Computed values

Task: estimate the r²SCAN result for one impact of a neutral 50 eV Ar atom on clean Si(100) (p(2×2), buckled dimers) (incident at 55° from the normal, on a line that passes 0.80 Å from Si at the top and 1.31 Å from Si 1.4 Å below the top, slab at 0 K) (remark: not checked against measurements; not converged with the k-mesh; one trajectory, not a mean).
Answer: net impact-induced energy change after slab relaxation, counting departed species at rest and taking the unimpacted slab plus free projectile as zero 5.15 eV